With LDA, we obtain for HfBe [Cmmm, #65] (remark: doubtful: it includes the strain energy of another functional's geometry) an enthalpy of mixing ΔH<sub>mix</sub> with respect to pure P63/mmc beryllium and P63/mmc hafnium of -138.2 meV atom⁻¹.